Calculated properties

* amorphous gallium zinc oxide with an atomic Ga:Zn ratio of 1:5, Zn atom (bonded to 5 O; 2.83 Å from the defect) at an O vacancy holding two H (charge +2; as one H on metal and a hydroxyl; the missing O was bonded to 1 Ga and 3 Zn; nearest metals Ga at 1.7 Å, Zn at 2.1 Å, Zn at 2.1 Å, Zn at 2.3 Å and Zn at 3.4 Å): HSE06 on r²SCAN geometries (remark: such values missed their lab check; a learned potential made the glass) ⁶⁷Zn quadrupole coupling constant (C_Q) -20.6 MHz
* the reactant complex of the gas-phase protolysis Pt(MeCp)(CH3)2Cl + HCl → Pt(MeCp)(CH3)Cl2 + CH4, singlet: ωB97M-V//ωB97X-D3(BJ) (remark: not checked against measurements) H_rel (298 K, separated reactants as zero) -33.9 kJ/mol